According to optB88-vdW//rev-vdW-DF2, Cl loss from SiHCl$_{3}$* to give SiHCl$_{2}$* and Cl* on the Si-terminated (110) facet of Mo$_{3}$Si already carrying 7.4 Br adatoms per nm² (supercell area of 1.35 nm²) (remark: not checked against measurements; an adsorbed state may be short-lived) has a surface reaction energy ΔE, each adsorbate in its own cell of 1.89 eV.
According to r²SCAN, polar orthorhombic (Pca21) HfO2 with Tb on 12.5% of the cation sites and compensating vacancies on 3.12% of the O sites (stress-free, one quasi-random Hf28Tb4O62 cell, uniform polarization reversal with oxygen crossing the cation planes, through Pbcm) (remark: not checked against measurements) has a transition-state energy for polarization switching, relative to the initial polar state of 188.2 meV per formula unit, an end-point energy difference of the switching path (final minus initial) at fixed dopant arrangement of 25.9 meV per formula unit and a c-axis spontaneous polarization, half the polarization change on switching of 70.0 μC/cm².
According to r2SCAN+rVV10//rev-vdW-DF2, the reaction CCHCHCHCHC* → 2 CHCHC* on Si-terminated Mo5Si3(110) (remark: not checked against measurements) has a surface reaction energy ΔE, each adsorbate in its own cell of 0.56 eV.
At the PBEsol on HSE06 geometries level, Zn on Sn's site next to a vacancy of O in rutile SnO2 in P42/mnm (charge +1, spin 1/2, about Cs symmetry, nucleus: Sn with 6 O at 2.01 to 2.08 Å, 4.72 Å from the atom with the most spin) (remark: the isotropic part lacks core polarization) shows a ¹¹⁹Sn isotropic hyperfine parameter of 28.2 MHz and an anisotropic part (A∥ − a)/2 of the ¹¹⁹Sn hyperfine interaction of 0.35 MHz.
At the HSE06 on r2SCAN geometries level, an H atom (neighbours In at 1.86 Å (which has 5 O), In at 2.03 Å (5 O); nearest O at 2.44 and 2.53 Å) at interstitial H (charge -1; as H on metal; nearest metals In at 1.9 Å, In at 2.0 Å, Zn at 2.7 Å, In at 2.9 Å and In at 3.5 Å) in amorphous indium-zinc oxide (5:1 In:Zn) (remark: such values missed their lab check, which had only other elements; a learned potential made the glass; usually not the lowest form at this charge; includes a lasting rearrangement of the glass) shows a quadrupolar coupling C_Q(²H) of 0.061 MHz and an asymmetry parameter of the nuclear quadrupole interaction of 0.13.
At the r2SCAN-D4 on a saddle from the learned potential OrbMol-v2 level, the oxo-transfer reaction IrH(CO)$_{3}$ + N$_{2}$O → IrH(O)(CO)$_{3}$ + N$_{2}$ in the gas phase (remark: not checked against measurements; DFT didn't confirm this saddle) shows an electronic energy of the singlet transition state relative to the separated reactants of 179.5 kJ/mol.
According to r²SCAN, Co in place of Mo at the coincidence heterointerface of tetragonal MoSi$_{2}$(110) and Si-terminated zinc-blende (3C) SiC(111) (optimal segregation site, A = 0.71 nm² per solute, coincidence lattice of 4:9 surface meshes, azimuthal rotation 0.1°, SiC strained by -2% and -2.3%) (remark: an idealized interface, with no sites tried inside the SiC) has a shortest Co-Si distance from the solute of 2.41 Å, a shortest Co-Mo distance from the solute of 3.01 Å, a Bader charge of solute Co of -0.44 e, a Hirshfeld magnetic moment on the Co solute atom of 0.00 μB and a Voronoi polyhedral volume of the Co solute atom of 13.1 Å3.
According to PBEsol on HSE06 geometries, a S–vacancy defect pair (S$_\text{N}$–Vac$_\text{N}$) in c-BN (charge +1, spin 1/2, about Cs symmetry, nucleus: N with 4 B at 1.55 to 1.58 Å, 3.14 Å from the atom with the most spin, mean of 2 alike) (remark: a lower, rearranged state exists) has a ¹⁴N Fermi contact hyperfine constant of 11.4 MHz, a ¹⁴N anisotropic hyperfine constant b (A∥ = a + 2b) of 0.97 MHz and a net unpaired spin inside the atomic Voronoi polyhedron of 0.016 electrons.
At the ωB97M-V//r2SCAN+rVV10 level, MeOH adsorbed on fluorinated α-Al2O3(1-102), with 8.2 terminal F and 8.2 bridging F per nm² (associative (non-dissociative) adsorption at 0.82 nm⁻²) (remark: not checked against measurements; the surface is metastable, as it has a lower form; a bond of the surface opens) shows an energy of adsorption, negative when adsorption is favorable of -2.18 eV.
According to RPBE, Sn at the Σ3 (111)[1-10] STGB of W (bcc) (areal solute density 1.44 atoms/nm²) (remark: the same calculation in r2SCAN missed its lab check) has a segregation energy at the most favorable segregation site, referenced to the lowest-energy bulk W site (negative means segregation is favorable) of -1.54 eV.
At the r2SCAN on r2SCAN+rVV10 geometries level, an N atom (bonded to 2 N, and to Ta of the surface) of intact adsorbed benzotriazole on clean cubic TaN(100) in a distorted geometry (surface coverage 0.65 nm⁻²) (remark: the thin slab distorts; the surface is metastable, as it has a lower form) shows a Bader atomic charge q(N) in the electronic ground state of -0.45 e, a net Bader charge of the core-ionized nitrogen atom, core-hole charge included of -0.53 e and a Bader electrons gained by the adsorbate upon core-hole creation (overestimates the charge transfer) of 0.69.
According to r2SCAN with half a core hole, an O atom (neighbours Ga at 1.89 Å (which has 4 O), Ga at 1.90 Å (4 O), Ga at 2.02 Å (4 O); 1.98 Å from the defect) at an O vacancy (charge 0; the missing O was bonded to 3 Ga; nearest metals Ga at 1.5 Å, Ga at 1.7 Å, Ga at 1.9 Å, Ga at 3.6 Å and Ga at 3.6 Å) in amorphous indium-gallium oxide (1:5 In:Ga) (broadening = 1 eV, energy calibrated to expt. ZnO peak) (remark: not checked against measurements; a learned potential made the glass) has an O K-edge XAS peak cross-section (1st of 5 peaks) of 0.76 Mb, a σ$_{peak}$ (O K-edge, 2nd of 5 peaks) of 0.76 Mb, a maximum cross-section of the 3rd of 5 peaks in the O K-edge absorption spectrum of 0.87 Mb, an O K-edge absorption cross section at the 4th of 5 peaks of 0.90 Mb and an O K-edge absorption cross section at the 5th of 5 peaks of 0.88 Mb.
According to PBEsol + non-self-consistent spin-orbit coupling on rescaled r2SCAN geometries, an isolated 0.8 nm thick (100) slab of AuAl$_{2}$ in Fm-3m, cubic (conduction along [001] at 300 K, 5 layers of atoms, each face ending in aluminum) (remark: not checked against measurements) has a Sharvin conductance per unit width of 7.66 G₀/nm, a ballistic conductance normalised to cross-sectional area of 0.742 ×10¹⁵ S/m², a conductance per unit cross section relative to bulk in the ballistic limit of 1.12 and a conductivity normalised by its bulk value at the same constant τ of 0.721.
At the r2SCAN+rVV10 on r2SCAN geometries level, one impact of a neutral 25 eV Kr atom on Mo(110)-(2×1)-O, 0.5 ML O in threefold hollow sites (impinging along the normal, aimed 0.1 Å from the highest Mo, with the line 1.77 Å from an O atom 1.1 Å over the top and 1.78 Å from an O atom 1.1 Å over the top, surface at 0 K) (remark: not checked against measurements; one trajectory, not a mean) shows an E$_{final}$ − E$_{initial}$ (relaxed slab + outgoing species at rest vs. untouched slab + free projectile) of 0.43 eV.
At the r2SCAN on HSE06 geometries level, an Y–vacancy defect pair (Y$_\text{Hf}$–Vac$_\text{O}$) in HfZrO$_{4}$ in Pc, monoclinic (polar orthorhombic phase, Hf and Zr in alternate (001) planes, charge 0, spin 1/2, on the O site with 2 Hf and 1 Zr at a mean 2.11 Å, about C1 symmetry, nucleus: O with 2 Hf at 2.08 to 2.34 Å and 2 Zr at 2.17 to 2.22 Å, 2.22 Å from the atom with the most spin) (remark: the sign means little, as η is near 1) shows a ¹⁷O nuclear quadrupole coupling e²Qq/h of 1.00 MHz.
At the r²SCAN level, a Se dopant on an O site in bixbyite In$_{2}$O$_{3}$ in Ia-3, cubic (total magnetization (μB): 0 for q = +2, 1 for q = +1) (remark: one charge is never the lowest (negative U); from an extrapolated curve; such values missed their lab check) shows a relaxation energy in charge state +1, from the equilibrium geometry of charge state +2 of 1.37 eV and a Huang–Rhys factor in charge state +1, starting from the geometry of charge state +2 of 67.